Calculated properties

Within r2SCAN, C at an interstitial site neighboring substitutional Ga (Cᵢ–Ga_Si) in c-elemental silicon (lowest-energy configuration for each charge state) is found to have a relaxation volume in charge state 0 of 10.8 Å³, a minimum dE_f/dε over defect orientations for biaxial tensile strain in the (001) plane, charge state 0 of -158 meV/%, an upper bound over defect orientations of the formation energy change per unit tensile biaxial strain in the (001) plane, defect charge 0 of 68 meV/%, a strain derivative of the defect formation energy for uniaxial stress along [110] (tensile strain positive), charge state 0, minimum over defect orientations of -74 meV/% and a highest slope of formation energy vs. tensile strain among defect orientations, uniaxial stress along [110], charge 0 of 98 meV/%.
Within rev-vdW-DF2, CH₃C(O)₂CC(CH₂)O* → CH₃C(O)O* + CH₂C(C)O* on Rh(211) is found to have a length of the breaking C-C bond at the TS of 2.10 angstrom, a magnitude of the TS imaginary frequency with the slab atoms held fixed of 511 1/cm, a q_Bader(ads) at the TS of -1.27 e and a ZPE correction to the forward barrier of -0.05 eV.
Within HSE06 (relaxed in HSE06), interstitial O in loosely packed, low-density amorphous InGaZnO₄ (5.24 g/cm³) (site whose q = 0 relaxed structure is a peroxide, In–O distances 2.15 and 2.43 Å to one O and 2.15 and 2.23 Å to its partner, n-type limit with E_F at the CBM, ½O₂ reservoir) (remark: a learned potential made the glass; not checked against measurements, and a related check on crystals missed; one site in one model; includes a lasting rearrangement of the glass) is found to have a formation energy of the defect in the -1 charge state of 0.15 eV and a formation energy of the defect in the -2 charge state of -1.45 eV.
Within transition-state theory on rev-vdW-DF2//r²SCAN+rVV10, tricarbonyl(trimethylenemethane)ruthenium adsorbed on a full inhibitor layer of hexanethiol (bound by HexSH → C6H13S* + ½ H2; 6.1 per nm²), less one molecule per cell, on clean (111) facet of Cu (in-plane cell area 1.48 nm², pressure of the gas 10 Pa) (remark: not checked against measurements; with estimated vibrations) is found to have a log10(θ) at adsorption-desorption equilibrium for the intact molecule, 250 °C, reactions ignored of -9.7.